Simulation summary

Crystal  Space group  Case  Functional  Remark  Formation energy E_f [eV]
In₇P₃As₄  Imm2  neutral Vac(In) (site 4 of 4), 28 atoms per supercell, pure elements as reference  HSE06  doubtful: it includes the strain energy of another functional's geometry  4.85
Ti6Al2O  Fm-3m  neutral Al vacancy, 36-atom cell, from the pure elements  r²SCAN  -  4.15
La2RhNiB2N2  P-4m2  neutral Ni vacancy, 32-atom cell, from the pure elements  HSE06  doubtful: it includes the strain energy of another functional's geometry  2.33
MgSc₂VO₆  P1  neutral interstitial vanadium, 30 atoms per supercell, pure elements as reference  optPBE-vdW  doubtful: it includes the strain energy of another functional's geometry  0.93